Ge4SeS3 in P-1, no. 2, substitutional Ti on the Ge site
functional: the study of a defect (r2SCAN+rVV10, against HSE06's band edges)
ΔHf of the defect at EF = E_VBM + Eg/2 in its most favorable growth limit: 1.96 eV

lanthanum nickel oxide (La2Ni2O5) in C2/c, no. 15, (011)-oriented surface
functional: the study of adsorption in HSE06+D4 (starting from r2SCAN's structures)
HSE06-D4 adsorption energy of OH: 0.18 eV

Ti9O2N4 in C2/m, no. 12
functional: r²SCAN
B0: 210 GPa

Y3Au4Al7 in C2/m
functional: r²SCAN
B0: 107 GPa

lanthanum zinc oxide (La2ZnO4) in Pnma, no. 62, Pd interstitial defect
functional: r²SCAN
interstitial palladium binding energy: -1.24 eV
relaxation volume of one Pd interstitial: 8.8 Å^3
change in the cell's net magnetic moment due to a single palladium interstitial: 0.00 μB

CuIn2AsTe2 in I-4m2, no. 119
functional: HSE
Nv*K* for holes (HSE06): 0.8
hole mass mh along the lowest-mass direction with the HSE06 hybrid functional: 0.42 m0
HSE06 hole effective mass along the heaviest direction: 0.46 m0
HSE06 minimum direct VB1–VB2 splitting near the VBM: 0.06 eV
assured hole complexity factor calculated with the HSE06 hybrid functional: 0.8
assured HSE06 hole DOS effective mass: 0.36 m0

Mn3N4 in Pnma
functional: r²SCAN
E_f: -0.32 eV/atom

Rh4Cu in R-3m
functional: r²SCAN
transport spin polarization (negative if minority spins dominate): 0.00 %
ħω_p (minimum over directions): 6.10 eV
highest Drude plasma frequency along any direction: 7.91 eV
ρλ product: 5.0 10⁻¹⁶ Ω m²
product of bulk resistivity and mean free path along the most favourable axis: 4.4 10⁻¹⁶ Ω m²
resistivity × electron MFP, worst axis: 7.2 10⁻¹⁶ Ω m²